Simulation summary

Compound & System & Theory & Remark & Result \\
\hline
Al(CH3)Cl adsorbed on Al/Ni-terminated NiAl(110) & - & RPBE//rev-vdW-DF2 & the same calculation in rev-vdW-DF2 missed its lab check & formation energy relative to Al(s), CH$_4$(g), HCl(g) and H$_2$(g) -1.10 eV \\
CH$_3$CHC(ads) on Ir(211) & - & rev-vdW-DF2 & this method missed its lab check & formation energy w.r.t. CH$_4$(g) + H$_2$(g) 1.75 eV \\
nitrogen-on-oxygen substitutional defect in amorphous indium-gallium-zinc oxide (In:Ga:Zn molar ratio of 2:2:1) & at an O site originally bonded to Ga at 1.86 Å, In at 2.09 Å, In at 2.23 Å, Fermi level at the conduction band minimum, against ½N2 and ½O2 & HSE06 (relaxed in HSE06) & a learned potential made the glass; not checked against measurements, and a related check on crystals missed; one site in one model; includes a lasting rearrangement of the glass & defect formation energy, q = +1 5.62 eV \\
H2O impurity (one molecule, intact or as two OH) in amorphous InGaZnO$_4$ from a 3 K/ps quench & mean over sites beside voids, Fermi level at the conduction band minimum, against water vapour & HSE & a learned potential made the glass; not checked against measurements, and a related check on crystals missed; without dispersion & formation energy (charge 0, as two hydroxyls) -0.87 eV; formation energy (charge 0, as a whole molecule) -0.25 eV \\
CH3CCHCCH2 adsorbed on Al-terminated θ-CuAl2(001) precovered with 10.9 O per nm² & 1.46 nm² cell & optB88-vdW//rev-vdW-DF2 & the same calculation in rev-vdW-DF2 missed its lab check on clean surfaces; the surface itself rearranges; the layer rearranges into a higher form than its reference, and a lower one may exist; the layer has a lower arrangement that the search missed; may include a further rebuilding of the surface & formation energy w.r.t. CH$_4$(g) + H$_2$(g) 4.36 eV; shift in adsorption energy vs. the clean surface (positive if weaker) 0.08 eV \\
OH adsorbed on Mo(110) precovered with 1.7 PhEt per nm² & 1.75 nm² cell, PhEt: ethylbenzene & RPBE//rev-vdW-DF2 & the same calculation in rev-vdW-DF2 missed its lab check on clean surfaces; the search may have missed a lower arrangement of the layer & formation energy w.r.t. H$_2$O(g) + H$_2$(g) -0.58 eV \\
CHCHCHCHC(ads) on W(110) & - & optB88-vdW//rev-vdW-DF2 & the same calculation in rev-vdW-DF2 missed its lab check & formation energy w.r.t. CH$_4$(g) + H$_2$(g) 3.09 eV \\
interstitial O in amorphous Ga-Zn oxide (Ga:Zn = 1:1) & at a site where it rests at charge 0 as a peroxide ion, with O bonded to Ga at 1.98 Å, Zn at 2.15 Å, and O bonded to Ga at 1.92 Å, Zn at 1.98 Å, Zn at 2.15 Å, Fermi level at the conduction band minimum, against ½O2 & HISS & a learned potential made the glass; not checked against measurements, and a related check on crystals missed; a single hole may be bound too weakly; one site in one model & defect formation energy, q = -1 0.00 eV \\
F-doped amorphous Ga-Zn-O (one F_O, Ga:Zn = 1:2) & at an O site originally bonded to Ga at 1.83 Å, Ga at 1.85 Å, Zn at 1.99 Å, Fermi level at the conduction band minimum, against ½F2 and ½O2 & DD-PBE0 & a learned potential made the glass; not checked against measurements; one site in one model & defect formation energy, q = +1 0.54 eV; defect formation energy, q = -1 0.52 eV \\
self-trapped hole center in the peroxide configuration (q = +2) in amorphous In-Ga-Zn oxide (1:1:2 cation ratio) & mean over sites at the top of the valence band, Fermi level at the conduction band minimum, against the perfect film & DD-PBE0 & a learned potential made the glass; not checked against measurements, and a related check on crystals missed & defect formation energy, q = +2 4.56 eV \\
atomic Ru adsorbed on Ru(0001) precovered with 5.9 CO per nm² & 1.02 nm² cell & optB88-vdW//rev-vdW-DF2 & the same calculation in rev-vdW-DF2 missed its lab check on clean surfaces & formation energy with respect to Ru(s) 1.52 eV; shift in adsorption energy vs. the clean surface (positive if weaker) 0.26 eV \\
SiI2CH3 adsorbed on Si-terminated C54-TiSi2(111) & - & RPBE//rev-vdW-DF2 & the same calculation in rev-vdW-DF2 missed its lab check & formation energy relative to CH$_4$(g), SiH$_4$(g), HI(g) and H$_2$(g) -1.04 eV \\
CHCHCHCHCHCH(ads) on Ni(111) & - & optB88-vdW//rev-vdW-DF2 & the same calculation in rev-vdW-DF2 missed its lab check & formation energy w.r.t. CH$_4$(g) + H$_2$(g) 5.63 eV \\
one H sitting in an O vacancy of amorphous In-Zn oxide having In:Zn = 2:1 & mean over sites, Fermi level at the conduction band minimum, against ½O2 and ½H2 & DD-PBE0 & a learned potential made the glass; not checked against measurements & defect formation energy, q = +1 2.69 eV \\
N on O's site in amorphous In-Ga-Zn oxide (In:Ga:Zn = 1:3:2) & at an O site originally bonded to Ga at 1.87 Å, In at 2.07 Å, In at 2.07 Å, Fermi level at the conduction band minimum, against ½N2 and ½O2 & r²SCAN & a learned potential made the glass; not checked against measurements, and a related check on crystals missed; one site in one model & defect formation energy, q = -1 4.18 eV \\
N on O's site in amorphous Ga-Zn oxide (Ga:Zn = 2:1) & at an O site originally bonded to Ga at 1.81 Å, Ga at 1.88 Å, Zn at 1.99 Å, Fermi level at the conduction band minimum, against ½N2 and ½O2 & HSE & a learned potential made the glass; not checked against measurements, and a related check on crystals missed; a single hole may be bound too weakly; one site in one model & defect formation energy, q = 0 4.51 eV \\
N-doped amorphous In-Zn-O (one N_O, In:Zn = 1:5) & at an O site originally bonded to Zn at 1.98 Å, Zn at 2.01 Å, In at 2.16 Å, In at 2.23 Å, Fermi level at the conduction band minimum, against ½N2 and ½O2 & HSE & a learned potential made the glass; not checked against measurements, and a related check on crystals missed; one site in one model & defect formation energy, q = +1 5.42 eV; defect formation energy, q = -1 3.99 eV \\
adsorbed SiH$_2$Cl on the Mo–Si-terminated t-MoSi$_2$(110) surface (t = tetragonal) & - & r2SCAN+rVV10//rev-vdW-DF2 & the same calculation in rev-vdW-DF2 missed its lab check & reaction energy to form it from the gases SiH$_4$, HCl and H$_2$ -2.04 eV \\
nitrogen-on-oxygen substitutional defect in amorphous indium-gallium-zinc oxide (In:Ga:Zn molar ratio of 4:1:1) & at an O site originally bonded to Ga at 1.98 Å, In at 2.11 Å, In at 2.23 Å, In at 2.43 Å, Fermi level at the conduction band minimum, against ½N2 and ½O2 & HISS & a learned potential made the glass; not checked against measurements, and a related check on crystals missed; one site in one model & defect formation energy, q = +1 6.34 eV; defect formation energy, q = -1 4.43 eV \\
CF$_3$CO(ads) on Rh(211) & - & optB88-vdW//rev-vdW-DF2 & the same calculation in rev-vdW-DF2 missed its lab check & formation energy relative to H$_2$O(g), CH$_4$(g), HF(g) and H$_2$(g) 3.33 eV \\
CNH/PtSi(011), Si-terminated, axes b < a < c & - & optB88-vdW//rev-vdW-DF2 & the same calculation in rev-vdW-DF2 missed its lab check & reaction energy to form it from the gases CH$_4$, NH$_3$ and H$_2$ 2.64 eV \\
AlH(N(CH3)2) adsorbed on Al-terminated γ-TiAl(110) & - & RPBE//rev-vdW-DF2 & the same calculation in rev-vdW-DF2 missed its lab check & formation energy relative to Al(s), CH$_4$(g), NH$_3$(g) and H$_2$(g) 1.32 eV \\
F-doped amorphous In-Zn-O (one F_O, In:Zn = 1:3) & at an O site originally bonded to Zn at 1.96 Å, Zn at 1.96 Å, Zn at 2.00 Å, Zn at 2.05 Å, Fermi level at the conduction band minimum, against ½F2 and ½O2 & HISS & a learned potential made the glass; not checked against measurements; one site in one model & defect formation energy, q = +1 -0.60 eV \\
adsorbed AlClI$_3$ on Al/Co-terminated CoAl(110) & - & rev-vdW-DF2 & this method missed its lab check; some starts fell apart, so it may be short-lived & formation energy relative to Al(s), HCl(g), HI(g) and H$_2$(g) -6.77 eV \\
SiHN(CH3)2 adsorbed on Si-terminated IrSi(011) (axes b < a < c) & - & RPBE//rev-vdW-DF2 & the same calculation in rev-vdW-DF2 missed its lab check & formation energy relative to CH$_4$(g), NH$_3$(g), SiH$_4$(g) and H$_2$(g) 0.64 eV \\
cyclo[C(CH2CH3)(SiCl)CHCHCHCH] adsorbed on Si-terminated NiSi2(111) & - & optB88-vdW//rev-vdW-DF2 & the same calculation in rev-vdW-DF2 missed its lab check & formation energy relative to CH$_4$(g), SiH$_4$(g), HCl(g) and H$_2$(g) 5.03 eV \\
AlF$_2$/RuAl(100) (Al-terminated) & - & optB88-vdW//rev-vdW-DF2 & the same calculation in rev-vdW-DF2 missed its lab check & formation energy with Al(s), HF(g) and H$_2$(g) as reference states -4.08 eV \\
CHCHC adsorbed on Co(0001) & - & RPBE//rev-vdW-DF2 & the same calculation in rev-vdW-DF2 missed its lab check & formation energy w.r.t. CH$_4$(g) + H$_2$(g) 4.72 eV \\
surface-bound Mo(HCl)(NH)Cl$_4$ on (001)-oriented, Mo/N-terminated beta-phase Mo$_2$N & - & rev-vdW-DF2 & this method missed its lab check & formation energy relative to Mo(s), HCl(g), NH$_3$(g) and H$_2$(g) -5.52 eV \\
adsorbed CH on Al/Rh-terminated RhAl(110) & - & r2SCAN+rVV10//rev-vdW-DF2 & the same calculation in rev-vdW-DF2 missed its lab check & formation energy w.r.t. CH$_4$(g) + H$_2$(g) 1.83 eV \\
SiCl$_3$(ads) on Cu(111) & - & optB88-vdW//rev-vdW-DF2 & the same calculation in rev-vdW-DF2 missed its lab check & reaction energy to form it from the gases HCl, SiH$_4$ and H$_2$ -3.25 eV \\
F on O's site in amorphous In-Ga oxide (In:Ga = 1:1) & at an O site originally bonded to Ga at 1.84 Å, In at 2.02 Å, In at 2.21 Å, Fermi level at the conduction band minimum, against ½F2 and ½O2 & DD-PBE0 & a learned potential made the glass; not checked against measurements; one site in one model & defect formation energy, q = +1 -0.52 eV; defect formation energy, q = -1 -0.03 eV \\